crystal & space group & system & functional & remark & result \\
\hline
amorphous SiO2 with 4.1×10¹⁴ OH/cm² & - & (diethylamino)trimethylsilane adsorbed, supercell area of 1.45 nm² & HSE06-D3(BJ)//r2SCAN+rVV10 & not checked against measurements; one patch of a glass that a learned potential made; the slab has a lower form & molecular adsorption energy (negative if bound) -1.11 eV \\
gaseous GaBr3(SMe2) & - & name: tribromo(dimethyl sulfide)gallium & ωB97M-V//ωB97X-D3(BJ) & - & bromine 4p content of the orbital containing the added electron in the fragmented negative ion 40 %; gallium 4s content of the orbital containing the added electron in the fragmented negative ion 34 %; gallium 4p content of the orbital containing the added electron in the fragmented negative ion 19 %; proportion of the fragmented anion's extra-electron orbital not accounted for by shells occupied in the isolated atoms 7 %; r_rms of the excess-electron orbital (fragmented anion) 2.2 Å \\
hydrogen-passivated silicon (110) surface outside the reaction site & - & reaction AlCl3(g) → AlCl2* + Cl* (dissociative adsorption) at two bonded surface atoms (bare Si and bare Si), surface supercell of 1.25 nm² & HSE06-D3(BJ)//r2SCAN+rVV10 with a CCSD(T) cluster correction & r2SCAN+rVV10 missed its lab check on barriers; a higher saddle may lie on the way; the saddle covers only a later part of the step & energy barrier measured from the start of the path 0.03 eV; apparent barrier referenced to separated reactants -2.13 eV; reverse reaction barrier 0.04 eV \\
TiCl4 adsorbed on aminated monoclinic HfO2 (001) with surface densities of 3.8 bridging NH2 and 3.8 bridging OH per nm² & - & non-dissociative adsorption, θ = 0.95 nm⁻² & r2SCAN+rVV10 & not checked against measurements; the surface is metastable, as it has a lower form & ΔE_ads (negative means binding) -1.92 eV \\
CO adsorbed on fluorinated bixbyite Y2O3(111), with 3.1 bridging F per nm² & - & coverage 0.52 per nm², intact & rev-vdW-DF2//r2SCAN+rVV10 & not checked against measurements & ΔE_ads (negative means binding) -0.40 eV \\
amorphous Al2O3 with 7.2×10¹⁴ OH/cm² & - & reaction O-H* + Mo(NMe2)4 → O-Mo(NMe2)3* + HNMe2 (Mo(NMe2)4 = tetrakis(dimethylamido)molybdenum) at a full inhibitor layer of (dimethylamino)trimethylsilane (bound by SiMe3(NMe2) + H* → SiC3H9* + C2H7N; 2.7 per nm²), supercell area of 1.11 nm² & r2SCAN+rVV10 & one patch of a glass that a learned potential made; the slab has a lower form & Bader partial charge on the reacting O atom in the transition-state structure -1.48 e; Bader partial charge on the reacting H atom in the transition-state structure 0.58 e; Bader partial charge on the reacting Mo atom in the transition-state structure 1.98 e; Bader partial charge on the reacting N atom in the transition-state structure -1.20 e \\
the gas-phase dissociative ionization e⁻ + MoCpBr → MoCp + Br⁺ + 2 e⁻ & - & - & r2SCAN-D4//ωB97X-D3(BJ) & not checked against measurements & minimum energy thermochemically required for the reaction at 0 K 16.49 eV \\
a-InGaZnO4 with OH coverage of 6.9 nm⁻² & - & surface Ga atom (bonded to 3 O, and to C of the adsorbate; 1.1 Å below the adsorbate-free surface's top heavy atom) beside intact adsorbed C2H4, adsorbate coverage of 0.86 per nm² & HSE06 ΔSCF on r2SCAN+rVV10 geometries & its lab check passed, but had no case like this; one small patch, and a learned potential made the glass; the surface is metastable, as it has a lower form; a bond of the surface opens & EB(Ga 2p3/2) − EB(substrate Ga 2p3/2) 0.01 eV \\
amorphous mixed oxide of indium, gallium and zinc in the atomic proportions 3:2:1 & - & In atom (neighbours O at 2.08, 2.09, 2.12, 2.16 and 2.17 Å; nearest metal In at 3.28 Å; 4.8 Å from the defect) at an O vacancy (charge +1; the missing O was bonded to 3 In; nearest metals In at 2.1 Å, In at 2.4 Å, In at 3.2 Å, In at 3.3 Å and Ga at 3.5 Å) & r2SCAN & a learned potential made the glass; it may ionize in a larger cell; this form is never the stable one in HSE06 & s-like net spin within the atom's PAW radius 0.009 electrons; α minus β p-electron population in the atom's PAW sphere 0.003 electrons; d spin density integrated over the atom's PAW sphere 0.001 electrons \\
RuSi & #221 & free-standing 0.21 nm thick (110) film, 1-atom-thick layer & RPBE on rescaled r2SCAN geometries & - & DOS at EF 0.850 states/(eV atom) \\
polar orthorhombic (Pca21) ZrO2 with Fe on 18.8% of the cation sites and compensating vacancies on 4.69% of the O sites & - & zero external stress, one Zr26Fe6O61 SQS supercell, one domain, index 1 for the long axis and 3 for the polar axis, pointing along P relative to fluorite & r2SCAN & not checked against measurements & C11 235 GPa; C22 319 GPa; C33 317 GPa; C23 94 GPa; C13 57 GPa; C12 89 GPa \\
bare Ru(0001) & - & C atom (bonded to H and 2 C, and to Ru of the surface; one of 2 alike) of intact adsorbed pyridine, coverage 0.99 per nm² & r2SCAN ΔSCF on r2SCAN+rVV10 geometries & its lab check passed, but had no case like this & C 1s core-level binding energy relative to EF (calibrated against one experimental peak) 284.24 eV \\
3-layer stack of BN in Ab Bc Ca stacking & - & stacking listed bottom to top, anions in uppercase, symmetric dual-gate doping, electronic temperature 300 K, fixed atomic positions & rev-vdW-DF2 with spin-orbit coupling & not checked against measurements & fraction of the added charge held by layer 1 from the bottom with the stack doped to 3×10¹³ holes per cm² 0.60; fraction of the added charge held by layer 2 from the bottom with the stack doped to 3×10¹³ holes per cm² 0.18; fraction of the added charge held by layer 3 from the bottom with the stack doped to 3×10¹³ holes per cm² 0.22; fraction of the added charge held by layer 1 from the bottom with the stack doped to 1×10¹³ holes per cm² 0.80; fraction of the added charge held by layer 2 from the bottom with the stack doped to 1×10¹³ holes per cm² 0.16; fraction of the added charge held by layer 3 from the bottom with the stack doped to 1×10¹³ holes per cm² 0.04 \\
bare W(110) & - & (cyclopentadienyl)trimethoxohafnium adsorbed on a full inhibitor layer of acetylacetone (enol) (bound by Hacac → C5H7O2* + ½ H2; 2.7 per nm²), less one molecule per cell,, 1.48 nm² cell, gas at 10 Pa & transition-state theory on r2SCAN+rVV10 & not checked against measurements; with estimated vibrations & base-10 logarithm of the equilibrium fractional coverage of the intact adsorbate at 250 °C, without reactions 0.0 \\
reaction cyclo[CH2CH2CH2CH2CH]* → cyclo[CH2CH2CH2CHCH]* + H* on N-terminated ε-TaN(10-11) & - & - & harmonic transition-state theory on rev-vdW-DF2 & this method missed its lab check on barriers & log10 of the forward rate constant in s⁻¹ at 200 °C 10.9; log10 of the forward rate constant in s⁻¹ at 300 °C 11.4; log10 of the forward rate constant in s⁻¹ at 400 °C 11.7; log₁₀(k_−1/s⁻¹), reverse step, per site with θ = 1 for each reacting adsorbate, T = 300 °C 3.8 \\
wurtzite AlN & - & Zn–H complex (Zn_Al–H_i), charge 0, atom: Zn with 1 H at 1.78 Å and 4 N at 1.94 to 2.43 Å, part of the defect & r2SCAN & - & ground-state partial charge on zinc from Bader analysis 1.01 e \\
amorphous mixed oxide of indium, gallium and zinc in the atomic proportions 2:1:2 & - & O atom (bonded to 2 Ga and 1 Zn; 2.90 Å from the defect) at interstitial H (charge -1; as H on metal; nearest metals Zn at 1.5 Å, Zn at 1.9 Å, Zn at 2.3 Å, In at 2.7 Å and Zn at 3.3 Å) & r2SCAN & such values missed their lab check; a learned potential made the glass; usually not the lowest form at this charge; includes a lasting rearrangement of the glass & NQCC C_Q for ¹⁷O 3.90 MHz; quadrupolar asymmetry 0.38 \\
the reaction CH3OH* → CH2OH* + H* on Al-terminated γ-TiAl(110) & - & - & rev-vdW-DF2 & this method missed its lab check & ETS − EIS, with the adsorbed reactant as initial state 1.61 eV; transition-state energy referenced to the vapour-phase reactant 0.90 eV \\
an isolated pair of neutral Ga and Ge atoms & - & lowest electronic state found, relative to the separate atoms & scalar-relativistic CCSD(T) & not checked against measurements & interatomic potential at 0.7 Å 507.5 eV; interatomic potential at 0.8 Å 297.3 eV; interatomic potential at 0.9 Å 171.1 eV; interatomic potential at 1 Å 102.2 eV; interatomic potential at 1.1 Å 63.00 eV; interatomic potential at 1.2 Å 39.66 eV \\
zinc-blende GaAs & F-43m & Sn on Ga's site next to interstitial H, charge 0, C3v symmetry & RPBE at r2SCAN's lattice & - & defect bond length d_H-Sn from a single-k-point calculation in the 64-site supercell 1.837 Å \\
bare cobalt(0001) & - & reaction HfCp(NMe2)3 → Hf(NMe2)3* + C5H5* (HfCp(NMe2)3 = (cyclopentadienyl)tris(dimethylamido)hafnium), supercell area of 0.84 nm² & r2SCAN+rVV10 & not checked against measurements & ΔEr for forming the adsorbed products from the non-interacting reactants, with the surface annealed -2.65 eV \\
(100) HfF4 with one additional HfF4 unit & - & ligand transfer F* + BCl3 → Cl* + BFCl2, which hands Cl to the added Hf atom (originally bonded to 6 F), cell area 1.52 nm² & RPBE//r2SCAN+rVV10 & not checked against measurements & adsorption energy before reaction (negative if bound) 0.72 eV; E_rxn, isolated reactants to isolated products -0.18 eV; final-state energy before desorption, relative to the separated reactants 0.12 eV; product desorption energy -0.30 eV \\
CO2 on Pt(111) & - & - & rev-vdW-DF2 & - & oxygen–carbon bond length in the adsorbate 1.17 Å \\
bare Mo(110) & - & reaction [C4H9O3P]H* + Hf(NMe2)4 → [C4H9O3P]Hf(NMe2)3* + HNMe2 (Hf(NMe2)4 = tetrakis(dimethylamido)hafnium) at a full inhibitor layer of butylphosphonic acid (bound by BuPO3H2 → PC4H10O3* + ½ H2; 5.9 per nm²), less one molecule per cell,, 1.54 nm² cell & rev-vdW-DF2//r2SCAN+rVV10 & not checked against measurements; a structure isn't fully relaxed; from a constrained structure, not a true saddle; the reference layer relaxed to a lower form & transition-state energy referenced to the reactants at infinite separation 3.80 eV; surface reaction barrier starting from the adsorbed state 4.29 eV \\